Simulation summary

r²SCAN+U+rVV10 run on WOCl3 (P42/mnm) finished: effective hole mass parallel to the ab plane = 18 m0, hole effective mass along the c axis = 22 m0
r²SCAN+rVV10 run on Cs2Na2ThSe4 (C2/m) finished: hole effective mass along the b axis = 1.3 m0, mh at 4° to [100] = 2.2 m0, mh* (4° from c*) = 10 m0